First-principles data

At the HSE06-D3(BJ)//r2SCAN+rVV10 level, the etch step *GaF3 + HCl(g) → *GaF3-Cl + H (on 1 O), where Cl is shared with Ga (HCl splitting its H-Cl bond) on fluorinated β-Ga2O3(010), with 2.9 terminal F and 8.7 bridging F per nm² (1.37 nm² cell) (remark: not checked against measurements; other bonds change too; the product isn't quite the equation's; the surface is metastable, as it has a lower form) shows a reaction energy (from the separated reactants to the product) of -0.95 eV.

According to DD-r2SCAN, Ga on As's site next to a vacancy of As in zinc-blende GaAs in F-43m (in its lowest form at each charge) has a lowest principal value of the elastic dipole (positive if it expands the crystal) (charge 0) of -11.9 eV, a middle principal value of the elastic dipole (positive if it expands the crystal) (charge 0) of -1.9 eV and a highest principal value of the elastic dipole (positive if it expands the crystal) (charge 0) of 3.4 eV.

At the rev-vdW-DF2 level, the reaction TaBr5(g) + 4/3 (CH3)2NNH2(g) → TaN(s) + CH3NCH2(g) + 2/3 HCN(g) + 5 HBr(g) (remark: this method missed its lab check, putting depositions too far uphill) shows an electronic reaction energy of 2.85 eV, a reaction free energy with each gas at 1 bar (200 °C) of -0.71 eV, a reaction free energy with each gas at 1 bar (300 °C) of -1.31 eV and a reaction free energy with each gas at 1 bar (400 °C) of -1.90 eV.

At the LDA level, zinc blende ZnO with In on 12.5% of the cation sites and compensating vacancies on 6.25% of the cation sites (stress-free, one quasi-random Zn39In6O48 cell) (remark: not checked against measurements) shows a lattice constant a of 4.514 Å.

At the GGA-PBEsol level, the band of the Si-O stretch of OH bonded to Hf and Si (one mode per cell) at the reacting site after the step O-HfCl3* + MeNH2 → O-HfCl2(NHMe)* + HCl (earlier: HfCl4 binds at O-H and loses Cl as HCl) on α-cristobalite SiO<sub>2</sub>(101) with a single-silanol density of 4.9 nm⁻² (1.6 nm² supercell) (remark: not checked against measurements; another conformer than in r2SCAN+rVV10; the product may have lower forms; rough, from few k-points) shows an infrared intensity (per cell, summed over both in-plane directions) of 150 km/mol.

At the transition-state theory on PBEsol level, a single Cu adatom on 1 ML pseudomorphic Ru/Ta(110) (remark: not checked against measurements; the clean slab's structure differs between functionals; the added element's arrangement is assumed; the prefactor is assumed, and may be tenfold off) shows a rate per path of exchange with a surface atom (25 °C) of 1400 s⁻¹, a rate per path of exchange with a surface atom (100 °C) of 160000 s⁻¹, a rate per path of exchange with a surface atom (250 °C) of 3.5e+07 s⁻¹ and a rate per path of exchange with a surface atom (400 °C) of 7.6e+08 s⁻¹.

At the r²SCAN level, Pd on Zr's site in amorphous Ni50Zr50 (mean over sites) (remark: not checked against measurements; a learned potential made the glass; only 1 site gave a value; sites were chosen for an easy hop of the host's atom) shows a binding energy to a neighbouring Zr vacancy (positive if they attract) of -0.28 eV and a barrier to hop into a neighbouring Zr vacancy of 0.45 eV.

At the HSE06 ΔSCF on r2SCAN geometries level, the silicon-zirconium pair (Si<sub>La</sub>–Zr<sub>La</sub>) in hexagonal La<sub>2</sub>O<sub>3</sub> in P-3m1, trigonal (charge +2, atom: Si with 4 O at 1.63 to 1.68 Å, part of the defect) (remark: such values missed their lab check; the frozen core may make Si's shifts 10 to 20% too large) shows a core-level Si 2p binding-energy shift (relative to Si on La's site at charge +1) of 0.04 eV.

At the transition-state theory on HSE06-D3(BJ)//r2SCAN+rVV10 level, the reaction N-AlMeCl* + NH2 → N-AlMe(NH2)* + Cl (ligand's substitution by a radical; following N-H* + AlMe2Cl → N-AlMeCl* + CH4; the grafted Al is bonded to one N and one NH2 of the surface) on AlN (10-10) facet with one Al–NH<sub>2</sub> bond per top Al and one N–H bond per top N (0.93 nm² surface cell) (remark: not checked against measurements; the products lie above the transition state) shows a log10 of the rate constant of crossing the barrier in s⁻¹ (from the adsorbed state, 300 °C) of 2.6.

According to LAK on r2SCAN geometries, an O atom (bonded to 1 In, 1 Ga and 1 Zn; 3.05 Å from the defect) at an O vacancy holding one H (charge +1; as H on metal; the missing O was bonded to 1 In and 2 Ga; nearest metals Ga at 1.8 Å, In at 2.3 Å, Zn at 2.8 Å, Zn at 2.8 Å and Zn at 3.1 Å) in amorphous In-Ga-Zn oxide (In:Ga:Zn = 1:2:1) (remark: such values missed their lab check; a learned potential made the glass) has a quadrupole coupling C_Q of ¹⁷O of 5.01 MHz.

At the PBEsol + harmonic transition-state theory on rescaled r2SCAN geometries and vibrations level, migration of the fluorine interstitial in VSi<sub>2</sub> in P6<sub>2</sub>22, hexagonal (parallel to [001], where diffusion is fastest, HF and H<sub>2</sub> partial pressures of 1 bar each, dilute-solution approximation, ignoring compound formation) (remark: not checked against measurements; reaching this path from the most stable site may cost more) shows a log10 of the permeability in atoms/(m s) (100 °C) of -45.7, a log10 of the permeability in atoms/(m s) (400 °C) of -17.5 and a log10 of the permeability in atoms/(m s) (800 °C) of -4.3.

According to rev-vdW-DF2, the reaction CH3C* → CH3* + C* on Al/Cu-terminated η2-CuAl(001) (axes b < c < a) has a C-C distance in the transition state (breaking bond) of 2.17 Å, a magnitude of the transition state's imaginary frequency (rigid slab) of 439 cm-1, a net Bader charge on the adsorbate in the transition state of -2.09 e and a zero-point correction to the forward barrier of -0.11 eV.